| Compound | System | Functional | Remark | Result |
|---|---|---|---|---|
| V_O defect in the interface region of a-La$_{2}$O$_{3}$ on a-SiO$_{2}$ | 2.9 Å into the amorphous La$_{2}$O$_{3}$ from interface 2, site bonded to 4 La, E$_{F}$ at the VBM of amorphous La$_{2}$O$_{3}$, vs. O$_{2}$ molecules | r²SCAN | one site in one model; includes a wider rearrangement of the stack; not converged with the cell's size; not checked against measurements | formation energy of the 0 charge state 6.29 eV |
| NH$_{2}$NH on Ru(0001) with 1.3 dmpd nm⁻² preadsorbed | 1.59 nm² cell, dmpd: 2,4-dimethylpentadienyl | optB88-vdW//rev-vdW-DF2 | the same calculation in rev-vdW-DF2 missed its lab check on clean surfaces | E$_{f}$ (vs. NH$_{3}$(g), H$_{2}$(g)) 0.38 eV |